Mg6Ni2Rh (Immm) was studied in DFT-r2SCAN, where its nickel 3d density of states at the Fermi energy per eV per nickel atom equals 0.57 and its rhodium 4d density of states at the Fermi energy per eV per rhodium atom equals 0.48. LaIrIn (Pnma) was studied in DFT-r2SCAN, where its lanthanum 5d density of states at the Fermi energy per eV per lanthanum atom equals 0.62, its lanthanum 4f density of states at the Fermi energy per eV per lanthanum atom equals 0.076, its iridium 5d density of states at the Fermi energy per eV per iridium atom equals 0.36, its indium 5s density of states at the Fermi energy per eV per indium atom equals 0.050 and its indium 5p density of states at the Fermi energy per eV per indium atom equals 0.50. Within r2SCAN+U, Mn7Ti(PO4)12 (P1) is found to have a manganese 3d density of states at the Fermi energy per eV per manganese atom of 0.085, a titanium 3d density of states at the Fermi energy per eV per titanium atom of 0.024, a phosphorus 3p density of states at the Fermi energy per eV per phosphorus atom of 0.003 and an oxygen 2p density of states at the Fermi energy per eV per oxygen atom of 0.36. Within DFT-r2SCAN, Y11In9Ga4 (Cmmm) is found to have an yttrium 4d density of states at the Fermi energy per eV per yttrium atom of 0.50, an indium 5s density of states at the Fermi energy per eV per indium atom of 0.014, an indium 5p density of states at the Fermi energy per eV per indium atom of 0.19, a gallium 4s density of states at the Fermi energy per eV per gallium atom of 0.009 and a gallium 4p density of states at the Fermi energy per eV per gallium atom of 0.16. Within r2SCAN+U, Rb3Cu2InF9 (C2/m, No. 12) is found to have a copper 3d density of states at the Fermi energy per eV per copper atom of 0.37, an indium 5s density of states at the Fermi energy per eV per indium atom of 0.006, an indium 5p density of states at the Fermi energy per eV per indium atom of 0.002 and a fluorine 2p density of states at the Fermi energy per eV per fluorine atom of 0.008. Within DFT-r2SCAN, PdCrIrO6 (P-31c, No. 163) is found to have a palladium 4d density of states at the Fermi energy per eV per palladium atom of 0.18, a chromium 3d density of states at the Fermi energy per eV per chromium atom of 0.60, an iridium 5d density of states at the Fermi energy per eV per iridium atom of 0.49 and an oxygen 2p density of states at the Fermi energy per eV per oxygen atom of 0.17. Within DFT-r2SCAN, Sc2Ni2Cu (Immm) is found to have a scandium 3d density of states at the Fermi energy per eV per scandium atom of 0.75, a nickel 3d density of states at the Fermi energy per eV per nickel atom of 0.33 and a copper 3d density of states at the Fermi energy per eV per copper atom of 0.10. BaSrPt2Ga4 (Amm2, No. 38) was studied in DFT-r2SCAN, where its barium 5d density of states at the Fermi energy per eV per barium atom equals 0.50, its strontium 4d density of states at the Fermi energy per eV per strontium atom equals 0.40, its platinum 5d density of states at the Fermi energy per eV per platinum atom equals 0.24, its gallium 4s density of states at the Fermi energy per eV per gallium atom equals 0.050 and its gallium 4p density of states at the Fermi energy per eV per gallium atom equals 0.47. AgInBi2 (P4/mmm, No. 123) was studied in r2SCAN+rVV10, where its silver 4d density of states at the Fermi energy per eV per silver atom equals 0.055, its indium 5s density of states at the Fermi energy per eV per indium atom equals 0.13, its indium 5p density of states at the Fermi energy per eV per indium atom equals 0.19, its bismuth 6s density of states at the Fermi energy per eV per bismuth atom equals 0.030 and its bismuth 6p density of states at the Fermi energy per eV per bismuth atom equals 0.50. Within DFT-r2SCAN, La2Pd2Si (C2/c, No. 15) is found to have a lanthanum 5d density of states at the Fermi energy per eV per lanthanum atom of 0.44, a lanthanum 4f density of states at the Fermi energy per eV per lanthanum atom of 0.043, a palladium 4d density of states at the Fermi energy per eV per palladium atom of 0.10 and a silicon 3p density of states at the Fermi energy per eV per silicon atom of 0.18. CoRh5Ir4 (P4/mmm, No. 123) was studied in DFT-r2SCAN, where its cobalt 3d density of states at the Fermi energy per eV per cobalt atom equals 0.97, its rhodium 4d density of states at the Fermi energy per eV per rhodium atom equals 0.98 and its iridium 5d density of states at the Fermi energy per eV per iridium atom equals 1.07. MnFeZnN (R3m, No. 160) was studied in DFT-r2SCAN, where its manganese 3d density of states at the Fermi energy per eV per manganese atom equals 0.55, its iron 3d density of states at the Fermi energy per eV per iron atom equals 0.84, its zinc 3d density of states at the Fermi energy per eV per zinc atom equals 0.013 and its nitrogen 2p density of states at the Fermi energy per eV per nitrogen atom equals 0.17.